crystal	symmetry	system	theory	remark	result
Heusler ZrAu2In	-	copper substituting for gold, site fraction 1/16	GGA-PBEsol	-	substitution energy 0.63 eV
Pd4Au2Cu5	C2/m	-	GGA-PBEsol	-	lowest optical phonon at the zone centre (negative if imaginary) 77.53 cm⁻¹
Ca2Pt3CuGa4	P-4m2	silver substituting for copper, site fraction 1/4	SOGGA	-	density of states within about 0.4 eV of the Fermi level 0.477 states/eV per atom
K3HfNb2O9	P-3m1	neutral antisite hafnium on the niobium sublattice, supercell size: 30 atoms	r²SCAN	-	mean outward shift of the defect site's first shell of neighbours 0.060 Å; largest shift of a host atom 0.067 Å
(10-10) Sc6Zr2Ag surface	P-62m	7.3-Å-thick slab	GGA-PBEsol	-	density of states within about 0.2 eV of the Fermi level 1.719 states/eV per atom
LaRhSb2	C2/m	-	r²SCAN	-	density of states within about 0.4 eV of the Fermi level 0.710 states/eV per atom
Y3AuZn2	P4/mmm	neutral Zn vacancy, 24-atom cell, from the pure elements	mBEEF	doubtful: it includes the strain energy of another functional's geometry	formation energy 1.45 eV
CdInSbTe	R3m	arsenic substituting for antimony, site fraction 1/7	MACE-MPA-0 (machine-learned potential)	-	substitution energy -0.18 eV